Simulation summary

According to DFT-HSE06, Li on the Ca site (LiCa) in CaTa<sub>2</sub>O(P<sub>4</sub>O<sub>13</sub>)(P<sub>2</sub>O<sub>7</sub>) (C2/m, #12) (remark: further charges may be stable) has a (0/1−) thermodynamic transition level above the valence band edge of 1.10 eV and a (0/1−) thermodynamic transition level below the conduction band edge of 3.72 eV.

According to r²SCAN+rVV10, a (10-10)-oriented surface of Sr<sub>3</sub>Se<sub>2</sub>S (P-3m1, #164) (terminated by Sr (out of SrSe), with Se (out of SrSe) and SrS beneath) has a shift of the outer Sr atoms toward the vacuum, relative to the slab midplane of -0.52 Å.

According to DFT-HSE06, a H interstitial (H<sub>i</sub>) in Ag<sub>3</sub>NbSe<sub>2</sub>S<sub>2</sub> (Cmm2, #35) has a (1+/0) thermodynamic transition level above the valence band edge of 1.01 eV, a (1+/0) thermodynamic transition level below the conduction band edge of 1.27 eV, a (0/1−) thermodynamic transition level above the valence band edge of 1.61 eV and a (0/1−) thermodynamic transition level below the conduction band edge of 0.67 eV.

At the r²SCAN with HSE06 band edges level, interstitial Bi (Bi<sub>i</sub>) in Bi<sub>7</sub>Ta<sub>3</sub>O<sub>18</sub> (P1, #1) (remark: further charges may be stable) shows a (3+/1+) thermodynamic transition level above the valence band edge of 2.51 eV and a (3+/1+) thermodynamic transition level below the conduction band edge of 1.15 eV.

According to DFT-HSE06, a (102)-oriented surface of Ba<sub>2</sub>Si<sub>3</sub>O<sub>8</sub> (P2<sub>1</sub>, #4) (terminated by 2 Ba, with 2 O and 2 O beneath, from the bulk band edges) has a valence band maximum below the vacuum level of 5.07 eV.

At the r²SCAN+rVV10 with HSE06 band edges level, interstitial S (S<sub>i</sub>) in SrIn<sub>2</sub>S<sub>4</sub> (Fddd, #70) (in the growth that favours it most) shows a defect formation energy at the valence band maximum (q = -2) of 5.01 eV.

At the r²SCAN+rVV10 with HSE06 band edges level, Pb on the Bi site (PbBi) in Bi<sub>4</sub>In<sub>2</sub>S<sub>9</sub> (P-3c1, #165) (site 4d at 1/3 2/3 0.02) shows a (0/1−) thermodynamic transition level above the valence band edge of 0.01 eV and a (0/1−) thermodynamic transition level below the conduction band edge of 1.25 eV.

At the DFT-HSE06 level, interstitial Ru (Ru<sub>i</sub>) diffusion in SiC (3C, +2 charge state) (remark: this method missed its lab check) shows an E<sub>mig</sub> for diffusion in three dimensions of 3.53 eV.

According to DFT-r2SCAN, BaY<sub>2</sub>O<sub>4</sub> (Pnma, #62) has an E<sub>hull</sub> of 0.0 meV atom⁻¹, a cohesive energy per atom of 6.68 eV per atom and a ρ of 5.77 g/cm³.

At the DFT-r2SCAN level, a (001)-oriented surface of ordered ZnTe<sub>0.2</sub>Se<sub>0.8</sub> (I-4m2, #119) (terminated by a half layer of Zn, with Se, Zn, Se, Zn, Se, Zn and Te beneath, from the bulk band edges) shows a valence band maximum below the vacuum level of 5.38 eV.

According to r²SCAN+rVV10, Rb<sub>2</sub>Sb<sub>2</sub>Se<sub>3</sub>S (P1, #1) has an E<sub>f</sub> of -0.81 eV per atom.

According to DFT-r2SCAN, the (100) surface of Mn2FeSi (F-43m) (ending in MnFe over MnSi and, on the other side, ending in MnSi over MnFe) has a mean surface energy γ of 2.13 J m⁻² and an average of the principal surface stresses (mean of both faces, tension positive) of 3.2 N/m.

According to DFT-r2SCAN, a (311)-oriented surface of half-Heusler ErAuSn (F-43m, #216) (terminated by a half layer of Au, with Er beneath, from the bulk band edges) (remark: 4f levels left out) has a valence band maximum below the vacuum level of 3.06 eV.

At the DFT-HSE06 level, a (02-21)-oriented surface of Sr<sub>4</sub>RhO<sub>6</sub> (R-3c, #167) (terminated by O (out of Sr<sub>2</sub>O<sub>2</sub>), with Sr<sub>2</sub>Rh beneath, from the bulk band edges) shows a conduction band minimum below the vacuum level of 2.83 eV.

At the DFT-r2SCAN level, a (101)-oriented surface of Nb<sub>2</sub>MoRh (P4/mmm, #123) (terminated by a half layer of Mo, with Nb beneath) shows a shift of the outer Mo atoms toward the vacuum, relative to the slab midplane of -0.21 Å.

At the r²SCAN+U level, a (100)-oriented surface of rhodonite (CaMn<sub>4</sub>Si<sub>5</sub>O<sub>15</sub>) (MnO-terminated, with O beneath, from the bulk band edges) shows a valence band maximum below the vacuum level of 5.84 eV.